Relaxed structures from a DFT study of an ordered monolayer of the phosphonic acid C11H23O3P (R-PO(OH)2 → RPO3H* + H*, R = undec-10-enyl, H* on a surface anion) on bare AlN(10-10)

They can include metastable forms, forms that only their symmetry keeps from distorting, and reference structures, such as a clean host or a free molecule. Many lattices were held, and may come from another functional. Learned potentials proposed many of the starting structures, and made any amorphous part.

A slab (24 Al, 22 C, 46 H, 24 N, 6 O and 2 P atoms), relaxed in rev-vdW-DF2 with the first 24 atoms held:
124
Lattice="8.2133 4.3864 0 -2.3426 4.3864 0 0 0 42" pbc="T T F"
N 0.482 2.393 1
N 3.22 3.856 1
N 5.958 5.318 1
Al 1.306 0.851 1.201
Al 4.044 2.313 1.201
Al 6.782 3.775 1.201
Al -1.162 2.178 1.763
Al 1.576 3.64 1.763
N -2.057 3.853 1.84
Al 4.313 5.102 1.763
N 0.681 5.315 1.84
N 3.419 6.777 1.84
N -0.898 1.683 3.64
N 1.839 3.146 3.64
N 4.577 4.608 3.64
Al -0.01 0.019 3.68
Al 2.728 1.481 3.68
Al 5.466 2.944 3.68
Al 0.197 2.927 4.512
Al 2.935 4.389 4.512
N -0.699 4.605 4.535
Al 5.672 5.851 4.512
N 2.039 6.067 4.535
N 4.776 7.529 4.535
Al 1.368 0.737 6.345
Al 4.112 2.209 6.348
N 0.47 2.411 6.332
Al 6.822 3.67 6.347
N 3.207 3.877 6.327
N 5.94 5.351 6.318
Al 1.575 3.651 7.212
N -2.072 3.88 7.249
Al 7.03 6.581 7.229
Al 4.291 5.134 7.271
N 0.68 5.323 7.26
N 3.394 6.817 7.26
N -0.892 1.697 9.044
N 1.8 3.051 9.025
Al 8.193 4.419 9.029
N 4.585 4.659 9.016
Al 5.41 3.035 9.057
Al 0.45 5.821 9.063
H 2.481 3.698 9.461
H 2.713 5.347 9.825
N -0.684 4.566 9.917
Al 5.628 5.857 9.887
N 4.778 7.546 9.904
Al 0.172 2.896 9.973
N 2.05 6.134 10.008
H -0.849 4.896 10.882
H 4.633 7.843 10.882
O 5.957 5.505 11.624
O 0.377 2.298 11.66
Al 2.036 6.125 11.924
O 1.86 4.252 11.984
O 4.598 3.518 12.339
O 2.662 1.865 12.605
P 1.506 2.887 12.557
P 4.923 4.966 12.645
O 3.692 5.887 12.669
H -0.011 3.734 14.149
C 0.895 3.108 14.237
H 6.722 4.789 14.203
H 6.048 7.234 14.25
C 5.666 5.099 14.29
H 2.392 4.642 14.531
H 0.593 2.131 14.653
H 5.16 4.354 14.931
C 5.533 6.499 14.899
H 4.468 6.783 14.89
C 1.94 3.818 15.113
H 2.767 3.122 15.35
H 0.427 4.959 16.142
H -1.869 4.356 16.308
H 7.147 6.35 16.349
C 6.07 6.598 16.327
C 1.354 4.407 16.396
H 2.622 6.152 16.383
H 7.113 3.834 16.915
C 5.85 7.979 16.942
H 5.57 5.835 16.957
H 1.049 3.598 17.087
C 2.314 5.365 17.101
H 3.243 4.831 17.383
H 3.077 2.098 18.062
H 5.155 3.493 18.237
H 0.754 1.478 18.344
C 1.704 6.023 18.338
H -0.774 3.472 18.407
C -1.851 3.718 18.376
C 0.273 0.714 18.989
C 4.941 2.697 18.979
H 7.407 5.338 18.986
H 5.862 7.346 19.01
H 1.464 5.243 19.088
H 3.579 6.636 19.235
H 3.334 3.746 19.986
C 4.327 3.318 20.233
H 5.342 5.233 20.171
C 0.823 0.833 20.409
H 1.03 2.989 20.393
H -0.436 4.999 20.4
C 5.202 4.392 20.877
C 0.598 2.204 21.045
H 4.135 2.517 20.974
H -1.977 4.44 21.049
H -0.484 2.419 21.107
H 6.211 3.976 21.063
H 3.643 5.397 22.026
C 4.628 4.924 22.197
H 2.306 2.087 22.347
C 1.224 2.306 22.443
H 1.381 4.508 22.479
H 4.438 4.06 22.866
C 5.542 5.893 22.887
H 6.595 5.587 22.958
H 0.813 1.52 23.101
C 1.055 3.649 23.083
C 5.173 7.065 23.41
H 4.132 7.396 23.377
H 5.892 7.721 23.904
C 0.558 3.869 24.303
H 0.474 4.877 24.716
H 0.225 3.044 24.939

A slab (24 Al, 22 C, 46 H, 24 N, 6 O and 2 P atoms), relaxed in rev-vdW-DF2 with the first 24 atoms held:
124
Lattice="8.2133 4.3864 0 -2.3426 4.3864 0 0 0 42" pbc="T T F"
N 0.482 2.393 1
N 3.22 3.856 1
N 5.958 5.318 1
Al 1.306 0.851 1.201
Al 4.044 2.313 1.201
Al 6.782 3.775 1.201
Al -1.162 2.178 1.763
Al 1.576 3.64 1.763
N -2.057 3.853 1.84
Al 4.313 5.102 1.763
N 0.681 5.315 1.84
N 3.419 6.777 1.84
N -0.898 1.683 3.64
N 1.839 3.146 3.64
N 4.577 4.608 3.64
Al -0.01 0.019 3.68
Al 2.728 1.481 3.68
Al 5.466 2.944 3.68
Al 0.197 2.927 4.512
Al 2.935 4.389 4.512
N -0.699 4.605 4.535
Al 5.672 5.851 4.512
N 2.039 6.067 4.535
N 4.776 7.529 4.535
Al 1.365 0.746 6.345
N 0.459 2.414 6.332
Al 6.837 3.662 6.349
N 3.206 3.88 6.325
N 5.954 5.344 6.332
Al 4.104 2.206 6.352
Al 1.551 3.677 7.201
N -2.066 3.879 7.247
Al 4.3 5.134 7.21
N 0.66 5.347 7.249
Al 7.038 6.583 7.256
N 3.408 6.802 7.251
Al -0.009 0.016 9.033
N 1.763 3.096 8.986
N 4.679 4.613 8.982
Al 2.795 1.492 9.078
N -0.892 1.676 9.093
Al 3.101 7.256 9.094
H 2.228 3.877 9.485
H 3.79 4.634 9.511
N -0.703 4.607 9.906
N 4.819 7.486 9.878
Al 0.173 2.945 9.962
Al 5.687 5.824 9.999
N 2.017 6.088 9.96
H -0.891 4.875 10.888
H 4.785 7.757 10.879
O 0.579 2.724 11.668
O 5.632 5.294 11.666
Al 2.03 6.086 11.769
O 2.368 4.429 12.372
O 3.111 7.277 12.448
O 2.787 1.957 12.576
P 1.716 3.06 12.666
O 7.618 4.165 12.795
P 6.123 4.275 12.761
H 4.275 4.953 14.076
H -0.06 3.349 14.19
C 0.998 3.058 14.316
C 5.338 4.775 14.316
H 0.735 0.908 14.366
H 5.764 5.741 14.641
H 1.492 3.859 14.895
H 2.972 7.079 14.877
C 1.127 1.704 15.024
H 2.198 1.489 15.194
C 5.484 3.667 15.37
H 6.526 3.638 15.736
H -0.703 1.801 16.172
H 3.487 3.874 16.194
C 0.381 1.669 16.356
H -1.935 3.899 16.417
C 4.525 3.749 16.561
H 2.055 5.995 16.749
H 0.688 2.523 16.992
C 0.615 0.358 17.102
H 4.74 4.641 17.181
C 4.621 2.475 17.404
H -0.655 4.66 17.368
H 3.33 6.722 17.726
H 6.908 4.698 18.094
H 2.657 2.54 18.323
C 7.978 4.591 18.36
H 5.635 6.817 18.354
C 3.713 2.407 18.63
H 1.304 4.634 18.681
H -0.016 1.033 19.062
C 5.85 7.64 19.064
H -1.294 3.147 19.332
H 3.939 3.249 19.314
C 1.527 5.468 19.377
H 2.59 5.339 19.662
H 3.924 7.584 20.051
H 1.93 1.066 20.343
H 4.934 5.304 20.316
C 4.993 7.468 20.315
H 0.598 3.166 20.646
C 0.653 5.332 20.621
C 5.201 6.125 21.01
H 5.215 8.287 21.028
H 6.273 5.989 21.241
H 3.217 1.771 21.324
C 0.844 3.996 21.338
H 1.91 3.865 21.601
H 3.318 6.152 22.061
H -1.066 4.019 22.343
C 4.388 5.994 22.305
H 4.235 3.789 22.386
C -0.001 3.872 22.614
H -0.157 1.666 22.724
C 4.553 4.663 22.972
H 4.67 6.803 23.002
C 0.161 2.549 23.298
H 0.26 4.689 23.309
C 5.068 4.472 24.189
C 0.67 2.374 24.52
H 5.169 3.473 24.618
H 5.407 5.314 24.801
H 0.774 1.38 24.962
H 1.004 3.224 25.123

A slab (24 Al, 22 C, 46 H, 24 N, 6 O and 2 P atoms), relaxed in rev-vdW-DF2 with the first 24 atoms held:
124
Lattice="8.2133 4.3864 0 -2.3426 4.3864 0 0 0 42" pbc="T T F"
N 0.482 2.393 1
N 3.22 3.856 1
N 5.958 5.318 1
Al 1.306 0.851 1.201
Al 4.044 2.313 1.201
Al 6.782 3.775 1.201
Al -1.162 2.178 1.763
Al 1.576 3.64 1.763
N -2.057 3.853 1.84
Al 4.313 5.102 1.763
N 0.681 5.315 1.84
N 3.419 6.777 1.84
N -0.898 1.683 3.64
N 1.839 3.146 3.64
N 4.577 4.608 3.64
Al -0.01 0.019 3.68
Al 2.728 1.481 3.68
Al 5.466 2.944 3.68
Al 0.197 2.927 4.512
Al 2.935 4.389 4.512
N -0.699 4.605 4.535
Al 5.672 5.851 4.512
N 2.039 6.067 4.535
N 4.776 7.529 4.535
Al 1.362 0.743 6.34
Al 4.104 2.207 6.342
N 0.466 2.416 6.322
N 3.213 3.883 6.327
N 5.94 5.342 6.343
Al 6.838 3.666 6.35
Al -1.17 2.204 7.238
Al 1.564 3.662 7.22
N 0.669 5.34 7.232
N -2.07 3.882 7.254
Al 4.295 5.12 7.257
N 3.402 6.804 7.262
Al 2.728 1.488 9.023
N -0.888 1.695 9.044
N 1.841 3.145 9.001
Al -0.005 0.034 9.053
Al 5.455 2.943 9.063
N 4.561 4.604 9.081
N -0.685 4.591 9.894
Al 5.687 5.85 9.936
N 2.038 6.051 9.904
N 4.793 7.513 9.894
Al 0.221 2.934 9.951
Al 2.899 4.373 9.979
H -0.718 4.904 10.889
H 1.832 6.254 10.905
H 4.606 7.769 10.882
O 0.611 2.615 11.629
O 2.845 3.84 11.65
O 6.111 5.355 11.573
P 1.977 2.776 12.433
O 2.686 1.451 12.491
O 4.071 6.42 12.655
P 5.338 5.639 12.912
H 5.62 3.418 13.198
H -1.467 3.076 13.403
O 5.149 4.225 13.593
H 0.517 3.993 13.789
C 1.448 3.458 14.03
C 6.412 6.588 13.991
H 2.673 5.225 14.12
H 7.312 5.993 14.225
H 1.19 2.577 14.648
C 2.351 4.425 14.804
H 4.69 7.464 14.96
H 3.262 3.916 15.161
H -1.475 4.526 15.345
C 5.668 7.044 15.251
H 0.676 5.53 15.597
H 5.447 6.173 15.896
C -1.783 3.718 16.037
C 1.595 5.051 15.983
H 2.727 6.893 16.075
H -0.845 3.297 16.443
H 1.258 4.257 16.68
H 6.992 4.711 16.737
C 2.401 6.092 16.765
H 0.759 1.822 17.216
C 7.935 4.314 17.163
H 3.326 5.628 17.162
H 3.028 2.791 17.514
C 0.438 1.035 17.927
C 3.947 2.324 17.918
H 5.289 7.901 17.865
H 5.044 4.185 18.074
H -0.971 5.021 18.366
H 1.259 5.903 18.595
H 6.859 6.435 18.59
C 4.718 3.361 18.737
C -0.416 1.656 19.027
H 0.608 3.559 19.069
H 3.304 7.288 19.131
H 2.983 4.399 19.518
H 7.489 5.254 19.74
C 0.304 2.768 19.783
C 3.91 3.933 19.904
H 4.929 5.836 20.138
H 1.246 2.372 20.204
H -1.464 3.808 20.489
H 3.581 3.101 20.558
C 4.682 4.947 20.748
C -0.527 3.389 20.903
H 0.58 5.232 20.909
H 5.65 4.504 21.052
H -0.842 2.605 21.617
C 0.239 4.484 21.655
H 2.971 5.878 21.735
C 3.922 5.386 22.008
H 1.153 4.059 22.107
H 0.776 1.141 22.386
H 3.643 4.472 22.574
C -0.576 5.175 22.705
C 4.726 6.288 22.897
H 5.756 5.965 23.098
H 5.606 3.385 23.288
C 4.287 7.421 23.45
C -0.19 5.385 23.967
H 4.928 8.03 24.091
H 0.787 5.046 24.327
H 1.513 1.518 24.683

A slab (16 Al, 11 C, 23 H, 16 N, 3 O and 1 P atoms), relaxed in rev-vdW-DF2 with the first 16 atoms held:
70
Lattice="5.4756 2.9243 0 -2.3426 4.3864 0 0 0 42" pbc="T T F"
N 0.482 2.393 1
N 3.22 3.856 1
Al 1.306 0.851 1.201
Al 4.044 2.313 1.201
Al -1.162 2.178 1.763
Al 1.576 3.64 1.763
N -2.057 3.853 1.84
N 0.681 5.315 1.84
N -0.898 1.683 3.64
N 1.839 3.146 3.64
Al -0.01 0.019 3.68
Al 2.728 1.481 3.68
Al 0.197 2.927 4.512
Al 2.935 4.389 4.512
N -0.699 4.605 4.535
N 2.039 6.067 4.535
Al 1.358 0.739 6.343
Al 4.107 2.207 6.343
N 0.46 2.413 6.331
N 3.215 3.885 6.331
Al 1.565 3.661 7.217
N 0.67 5.337 7.224
Al -1.174 2.2 7.262
N -2.073 3.882 7.269
Al 2.728 1.481 9.012
N 1.842 3.14 9
Al -0.014 0.027 9.076
N -0.902 1.689 9.092
N -0.684 4.592 9.889
N 2.042 6.044 9.891
Al 0.222 2.94 9.953
Al 2.911 4.372 9.956
H -0.685 4.9 10.887
H 1.789 6.228 10.886
O 0.641 2.668 11.638
O 2.923 3.848 11.634
O 0.39 5.807 12.347
P 2.04 2.758 12.373
H 1.544 4.502 13.86
C 1.727 3.424 14.01
H 0.591 0.703 14.155
H -0.376 2.963 14.199
H 2.672 3.3 14.569
C 0.555 2.789 14.766
C 0.695 1.299 15.082
H 1.714 1.091 15.46
H 2.765 6.075 15.531
H 0.442 3.342 15.716
H 4.127 4.042 15.75
C -0.34 0.852 16.114
C 2.837 6.676 16.459
H 3.095 1.934 16.933
H -1.652 3.511 16.898
H -0.202 1.441 17.043
H 2.02 4.122 17.151
C 1.737 6.25 17.434
C 1.937 4.841 17.988
H 4.04 2.58 18.275
H -0.137 4.339 18.399
H 2.907 4.801 18.519
H 1.286 2.263 18.778
C 0.83 4.384 18.939
C 1.132 3.019 19.568
H 0.699 5.131 19.744
H -0.058 0.528 19.87
H 2.1 3.106 20.104
C 0.086 2.54 20.528
C -0.402 1.296 20.569
H -0.279 3.282 21.253
H 4.327 3.919 21.307

A slab (16 Al, 11 C, 23 H, 16 N, 3 O and 1 P atoms), relaxed in rev-vdW-DF2 with the first 16 atoms held:
70
Lattice="-5.0804 2.9243 0 -0.3952 -5.8486 0 0 0 42" pbc="T T F"
N -4.994 -0.531 1
N -2.256 0.931 1
Al -4.17 -2.074 1.201
Al -1.432 -0.612 1.201
Al -1.557 -3.671 1.763
N -2.452 -1.996 1.84
Al -3.9 0.716 1.763
N -4.794 2.39 1.84
N -1.293 -4.165 3.64
N -3.636 0.221 3.64
Al -0.405 -5.829 3.68
Al -2.747 -1.443 3.68
Al -2.936 -4.384 4.512
Al -0.198 -2.921 4.512
N -3.832 -2.706 4.535
N -1.094 -1.244 4.535
Al -4.113 -2.18 6.344
Al -1.375 -0.719 6.345
N -5.005 -0.504 6.333
N -2.272 0.954 6.331
Al -1.576 -3.642 7.223
N -4.803 2.408 7.24
N -2.473 -1.959 7.259
Al -3.907 0.73 7.254
Al -0.405 -5.822 9.022
N -1.299 -4.164 9.001
Al -2.753 -1.437 9.07
N -3.637 0.225 9.087
Al -0.222 -2.931 9.942
N -3.828 -2.727 9.901
N -1.081 -1.252 9.893
Al -2.912 -4.379 9.969
H -4.064 -2.526 10.897
H -1.12 -0.958 10.891
O -5.309 -0.54 11.606
O -2.072 1.159 11.641
P -1.079 -4.54 12.396
O -5.432 -2.929 12.463
H -4.905 0.603 13.719
H -2.287 -3.056 13.79
C -1.438 -3.74 13.974
C -0.232 -2.959 14.521
H -1.792 -4.514 14.678
H -4.509 -0.74 14.809
H -4.188 2.35 15.227
H -1.453 -1.427 15.425
C -0.589 -2.062 15.707
C -4.5 1.761 16.112
H -3.63 1.129 16.383
H -0.922 -2.67 16.57
H -3.696 -1.671 16.792
H -0.992 -5.427 17.004
C -4.813 2.704 17.273
C -4.022 -2.265 17.668
H -3.163 -2.914 17.931
H -0.059 -0.81 18.152
H -2.798 0.173 18.432
H -5.156 -0.658 18.592
C -4.311 -1.329 18.841
C -3.094 -0.504 19.256
H -2.235 -1.186 19.411
H -4.657 -1.93 19.705
H -4.112 1.065 20.381
C -3.312 0.317 20.535
C -2.057 0.993 21.001
H -1.187 0.332 21.124
H -3.155 -2.862 21.151
C -2.314 -3.553 21.257
H -3.669 -0.369 21.33
H -1.363 -3.129 21.586

A slab (16 Al, 11 C, 23 H, 16 N, 3 O and 1 P atoms), relaxed in rev-vdW-DF2 with the first 16 atoms held:
70
Lattice="-5.0804 2.9243 0 -0.3952 -5.8486 0 0 0 42" pbc="T T F"
N -4.994 -0.531 1
N -2.256 0.931 1
Al -4.17 -2.074 1.201
Al -1.432 -0.612 1.201
Al -1.557 -3.671 1.763
N -2.452 -1.996 1.84
Al -3.9 0.716 1.763
N -4.794 2.39 1.84
N -1.293 -4.165 3.64
N -3.636 0.221 3.64
Al -0.405 -5.829 3.68
Al -2.747 -1.443 3.68
Al -2.936 -4.384 4.512
Al -0.198 -2.921 4.512
N -3.832 -2.706 4.535
N -1.094 -1.244 4.535
Al -4.112 -2.181 6.344
Al -1.374 -0.719 6.343
N -5.009 -0.506 6.332
N -2.266 0.958 6.33
N -2.461 -1.979 7.237
Al -3.914 0.747 7.225
Al -1.566 -3.656 7.254
N -4.814 2.428 7.257
Al -2.747 -1.437 9.021
N -3.631 0.226 9.004
Al -0.408 -5.822 9.067
N -1.296 -4.163 9.087
N -3.817 -2.716 9.889
N -1.089 -1.264 9.892
Al -5.255 0.011 9.95
Al -2.56 1.457 9.962
H -3.854 -2.417 10.886
H -1.33 -1.085 10.892
O -4.805 -0.302 11.615
O -2.584 0.957 11.65
O -2.675 -1.479 12.385
P -3.421 -0.174 12.374
H -5.065 2.079 13.208
H -3.946 -3.266 13.984
C -3.872 0.434 13.998
C -4.396 1.876 14.065
H -4.655 -0.267 14.334
H -3.007 0.293 14.666
H -1.306 -4.755 14.791
H -1.043 -1.422 15.293
C -0.105 -0.837 15.361
C -0.828 -5.228 15.673
H -4.966 -1.75 15.844
H -4.62 1.658 16.212
H -2.556 -3.146 16.339
H -2.267 0.2 16.75
C -1.729 -5.069 16.898
C -2.078 -3.617 17.221
H -1.144 -3.05 17.401
H -0.837 0.319 17.776
H -3.723 -1.469 18.018
H -3.565 1.878 18.25
C -2.991 -3.47 18.439
C -3.223 -2.014 18.841
H -2.242 -1.521 18.98
H -2.539 -4.014 19.292
H -5.072 -2.242 19.976
C -4.047 -1.857 20.127
C -4.094 -0.439 20.611
H -1.114 -3.1 20.742
H -3.116 0.041 20.752
H -3.586 -2.489 20.913
C -5.2 0.264 20.866
H -5.156 1.298 21.216

A slab (40 Al, 22 C, 46 H, 40 N, 6 O and 2 P atoms), relaxed in rev-vdW-DF2 with the first 40 atoms held:
156
Lattice="-13.2937 -1.4621 0 -0.3952 -5.8486 0 0 0 42" pbc="T T F"
N -5.389 -6.379 1
N -13.207 -4.917 1
N -2.651 -4.917 1
N -10.469 -3.455 1
N -7.731 -1.993 1
Al -12.383 -6.46 1.201
Al -9.645 -4.998 1.201
Al -6.907 -3.536 1.201
Al -4.17 -2.074 1.201
Al -1.432 -0.612 1.201
N -10.665 -6.383 1.84
Al -4.295 -5.133 1.763
N -7.927 -4.92 1.84
Al -12.113 -3.671 1.763
Al -1.557 -3.671 1.763
N -5.19 -3.458 1.84
Al -9.376 -2.209 1.763
N -13.008 -1.996 1.84
N -2.452 -1.996 1.84
Al -6.638 -0.747 1.763
N -4.031 -5.627 3.64
N -11.849 -4.165 3.64
N -1.293 -4.165 3.64
N -9.112 -2.703 3.64
N -6.374 -1.241 3.64
Al -10.961 -5.829 3.68
Al -0.405 -5.829 3.68
Al -8.223 -4.367 3.68
Al -5.485 -2.905 3.68
Al -2.747 -1.443 3.68
N -12.045 -7.092 4.535
Al -5.674 -5.846 4.512
N -9.308 -5.63 4.535
Al -2.936 -4.384 4.512
N -6.57 -4.168 4.535
Al -10.754 -2.921 4.512
Al -0.198 -2.921 4.512
N -3.832 -2.706 4.535
Al -8.017 -1.459 4.512
N -1.094 -1.244 4.535
Al -12.332 -6.565 6.345
N -5.395 -6.358 6.324
N -13.233 -4.893 6.333
N -2.654 -4.891 6.331
Al -6.851 -3.637 6.341
N -10.483 -3.44 6.325
Al -4.1 -2.183 6.344
N -7.749 -1.961 6.343
Al -1.374 -0.725 6.347
Al -9.587 -5.118 6.356
Al -7.038 -6.555 7.216
N -10.695 -6.367 7.24
Al -4.3 -5.106 7.214
N -7.927 -4.88 7.246
Al -12.13 -3.649 7.227
N -5.2 -3.429 7.235
Al -9.41 -2.191 7.23
Al -1.564 -3.659 7.269
N -13.031 -1.964 7.253
N -2.46 -1.979 7.264
N -4.028 -5.619 8.995
N -11.857 -4.159 9.001
Al -5.477 -2.923 9.031
N -6.356 -1.257 9.05
Al -10.938 -5.811 9.072
Al -0.398 -5.836 9.059
Al -8.251 -4.396 9.086
N -1.296 -4.171 9.112
N -9.121 -2.724 9.066
Al -2.748 -1.431 9.056
Al -8.087 -1.343 9.697
N -12.032 -7.115 9.898
Al -5.656 -5.846 9.914
N -9.305 -5.644 9.867
N -6.562 -4.181 9.893
N -3.825 -2.717 9.903
N -1.088 -1.263 9.931
Al -13.453 -4.388 9.978
Al -2.957 -4.404 9.981
Al -10.767 -2.96 9.969
H -12.197 -6.837 10.884
H -6.576 -3.942 10.907
H -4.046 -2.46 10.885
H -1.204 -0.963 10.919
O -5.25 -6.22 11.58
O -12.926 -4.729 11.623
O -3.03 -4.987 11.654
O -10.734 -3.428 11.658
P -4.42 -5.147 12.427
P -12.027 -3.759 12.524
O -5.155 -3.842 12.528
H -10.795 -6.508 12.682
O -12.765 -2.525 12.932
H -3.137 -2.012 12.991
H -9.481 -5.398 13.121
C -10.403 -5.876 13.5
H -1.762 -1.066 13.615
H -8.919 -2.638 13.654
C -2.796 -1.384 13.835
C -11.435 -4.801 13.868
C -4.095 -6.001 13.965
H -1.809 -3.931 14.207
H -7.672 -1.499 14.204
H -5.097 -6.286 14.335
H -12.334 -5.28 14.292
C -8.629 -1.977 14.496
H -11.031 -4.123 14.641
C -10.101 -6.76 14.711
H -3.681 -5.275 14.682
H -7.611 -4.594 14.836
H -10.646 -1.409 15.019
C -1.738 -3.306 15.12
H -0.76 -2.795 15.054
C -2.827 -2.236 15.107
H -3.827 -2.705 15.202
H -0.762 -5.883 15.425
H -6.385 -3.476 15.434
H -9.8 -6.115 15.562
C -7.372 -3.915 15.678
C -8.427 -2.81 15.764
H -2.708 -1.585 15.994
H -9.396 -3.265 16.051
H -6.061 -0.685 16.157
H -12.973 -6.241 16.27
C -0.667 -5.273 16.345
C -1.755 -4.197 16.364
H -2.748 -4.678 16.473
H -12.535 -3.437 16.604
H -8.166 -2.13 16.6
H -5.246 -5.404 16.788
C -6.249 -5.827 16.985
C -7.293 -4.713 16.982
H -8.289 -5.145 17.2
H -1.634 -3.564 17.264
C -12.442 -2.837 17.53
H -4.95 -2.638 17.537
H -11.465 -2.321 17.465
C -0.272 -0.337 17.572
H -1.25 -0.852 17.654
H -11.412 -5.478 17.763
H -7.083 -4.02 17.821
C -4.81 -1.866 18.308
C -5.815 -0.755 18.311
H -0.567 -5.574 18.49
H -6.825 -1.174 18.498
C -11.365 -4.83 18.649
C -12.428 -3.777 18.744
H -13.42 -4.266 18.818
H -5.996 -5.907 19.142
H -3.061 -2.794 19.076
C -3.768 -1.964 19.138
H -9.629 -5.798 19.399
C -10.38 -5.017 19.533
H -12.294 -3.191 19.671
H -3.586 -1.214 19.914
H -10.291 -4.391 20.426

A slab (40 Al, 22 C, 46 H, 40 N, 6 O and 2 P atoms), relaxed in rev-vdW-DF2 with the first 40 atoms held:
156
Lattice="-13.2937 -1.4621 0 -0.3952 -5.8486 0 0 0 42" pbc="T T F"
N -5.389 -6.379 1
N -13.207 -4.917 1
N -2.651 -4.917 1
N -10.469 -3.455 1
N -7.731 -1.993 1
Al -12.383 -6.46 1.201
Al -9.645 -4.998 1.201
Al -6.907 -3.536 1.201
Al -4.17 -2.074 1.201
Al -1.432 -0.612 1.201
N -10.665 -6.383 1.84
Al -4.295 -5.133 1.763
N -7.927 -4.92 1.84
Al -12.113 -3.671 1.763
Al -1.557 -3.671 1.763
N -5.19 -3.458 1.84
Al -9.376 -2.209 1.763
N -13.008 -1.996 1.84
N -2.452 -1.996 1.84
Al -6.638 -0.747 1.763
N -4.031 -5.627 3.64
N -11.849 -4.165 3.64
N -1.293 -4.165 3.64
N -9.112 -2.703 3.64
N -6.374 -1.241 3.64
Al -10.961 -5.829 3.68
Al -0.405 -5.829 3.68
Al -8.223 -4.367 3.68
Al -5.485 -2.905 3.68
Al -2.747 -1.443 3.68
N -12.045 -7.092 4.535
Al -5.674 -5.846 4.512
N -9.308 -5.63 4.535
Al -2.936 -4.384 4.512
N -6.57 -4.168 4.535
Al -10.754 -2.921 4.512
Al -0.198 -2.921 4.512
N -3.832 -2.706 4.535
Al -8.017 -1.459 4.512
N -1.094 -1.244 4.535
N -5.411 -6.361 6.335
Al -9.578 -5.094 6.342
N -13.218 -4.894 6.343
N -2.676 -4.91 6.321
Al -6.852 -3.639 6.348
N -10.472 -3.415 6.323
Al -4.121 -2.186 6.345
N -7.735 -1.961 6.335
Al -1.376 -0.734 6.339
Al -12.318 -6.574 6.358
N -10.669 -6.323 7.234
Al -4.32 -5.114 7.226
Al -1.58 -3.678 7.209
Al -12.104 -3.633 7.224
Al -9.39 -2.156 7.232
N -13.04 -1.98 7.239
N -2.463 -1.996 7.238
Al -7.046 -6.574 7.27
N -7.932 -4.892 7.254
N -5.209 -3.428 7.269
N -4.032 -5.652 9.004
Al -8.243 -4.337 9.038
N -1.324 -4.223 9.037
N -9.115 -2.673 9.009
Al -2.747 -1.462 9.023
Al -10.968 -5.834 9.073
N -11.807 -4.123 9.055
Al -5.5 -2.9 9.076
Al -13.248 -1.476 9.08
N -6.372 -1.237 9.113
Al -13.465 -4.443 9.729
N -12.066 -7.022 9.884
N -9.286 -5.629 9.896
Al -2.965 -4.413 9.927
N -6.569 -4.19 9.922
N -3.819 -2.738 9.895
N -1.059 -1.352 9.91
Al -5.649 -5.839 9.987
Al -10.773 -2.772 9.97
Al -8.05 -1.456 9.974
H -9.402 -5.319 10.879
H -6.782 -3.953 10.912
H -3.843 -2.441 10.892
H -1.306 -1.154 10.904
O -2.842 -4.965 11.581
O -10.319 -3.303 11.592
O -8.093 -2.026 11.634
O -5.127 -6.114 11.651
P -3.715 -6.031 12.368
P -8.993 -3.063 12.431
O -2.638 -1.523 12.384
O -8.261 -4.347 12.671
H -10.511 -6.225 12.806
H -4.536 -3.367 13.046
H -11.469 -1.451 13.205
C -10.922 -6.877 13.598
H -5.908 -4.318 13.659
H -11.94 -4.282 13.789
C -4.871 -4.011 13.881
C -9.535 -2.162 13.895
C -3.976 -5.255 13.963
H -13.212 -5.395 14.324
H -2.965 -4.995 14.324
H -5.836 -1.48 14.261
H -8.622 -1.752 14.359
C -12.25 -4.935 14.628
H -9.965 -2.894 14.602
H -4.388 -6.003 14.658
C -11.198 -6.027 14.838
H -13.241 -2.313 14.937
H -6.893 -2.606 15.109
H -10.25 -5.555 15.161
C -4.831 -3.18 15.165
C -5.912 -2.101 15.177
H -3.828 -2.719 15.269
H -7.269 -5.356 15.482
H -1.191 -1.964 15.516
H -11.517 -6.683 15.673
C -0.208 -1.525 15.778
C -12.454 -4.096 15.891
H -4.959 -3.836 16.046
H -1.537 -4.753 16.218
H -11.487 -3.645 16.187
H -8.367 -6.473 16.29
C -7.381 -5.979 16.391
C -5.898 -1.205 16.417
H -4.905 -0.723 16.528
H -12.732 -4.768 16.727
H -8.397 -3.421 16.683
H -2.758 -5.881 16.831
C -1.76 -5.454 17.045
C -0.318 -0.718 17.074
H -6.023 -1.834 17.319
H -12.623 -1.745 17.311
H -9.491 -4.528 17.522
C -7.398 -5.088 17.634
C -8.504 -4.033 17.599
H -2.686 -2.795 17.582
H -6.416 -4.59 17.746
H -9.468 -1.363 17.871
H -0.546 -1.406 17.911
C -1.823 -4.674 18.369
C -2.832 -3.566 18.352
H -7.525 -5.719 18.536
H -0.817 -4.252 18.569
C -9.541 -2.029 18.743
C -8.504 -3.109 18.826
H -7.501 -2.644 18.911
H -4.587 -2.639 19.106
H -2.045 -5.37 19.198
C -3.88 -3.468 19.175
H -11.655 -6.882 19.496
C -10.531 -1.838 19.619
H -8.655 -3.705 19.744
H -4.066 -4.217 19.95
H -10.645 -2.481 20.497
